Computed values

Formula  Symmetry  System  Method  Remark  EA [eV]
PdNiF2  R-3m  (11-20) surface, 7.1 Å film  HSE  doubtful  4.0
Cd2OSe  Cmc21, orthorhombic  (100)-oriented surface, 5.6 Å thick layer  r2SCAN+D3(BJ)-ATM  -  4.4
CuF3  -  Br substituting for F in a sheet, 1 in 24  MS1  doubtful  8.2
RbAgHgTe2  C2/m, monoclinic  (100)-oriented surface, 13.7 Å thick layer  DFT-LDA  -  3.9
WMoSe2Te2  C2/m  sheet, 1 layer  TASK  doubtful  3.9
MgSc2MnO6  R-3  (11-20) surface, 5.3 Å film  HSEsol  -  4.4
MgCuP  P63mc, hexagonal  (11-20)-oriented surface, 11.8 Å thick layer  r²SCAN  -  2.8
YWN3  Pmc21, orthorhombic  (010)-oriented surface, 17.7 Å thick layer  GGA-PBEsol  -  3.7
Ca2GeS4  Fddd  (010) surface, 12.1 Å film  HISS+SOC  -  3.4
copper silver sulfide (AgCuS)  Pnma, orthorhombic  (100)-oriented surface, 11.9 Å thick layer  sX-LDA  -  3.2
TiSi2C3  Imm2  (100) surface, 9.4 Å film  HSE03  -  3.6
Pb2CdSeTe2  Imm2  (010) surface, 9.3 Å film  GGA-PBEsol  -  4.1
TeAsCl  P3m1  sheet, 2 layers  HSE06+D3(BJ)  doubtful  3.4
SbS2  C2/m, monoclinic  ultrathin sheet, thickness of 2 layers  DFT-LDA  doubtful  4.2
CsPbTlCl6  P312, trigonal  (11-20)-oriented surface, 10.8 Å thick layer  GGA-PBEsol  -  4.8
Ga6PAs5  C2  (100) surface, 17.9 Å film  HSE  -  3.9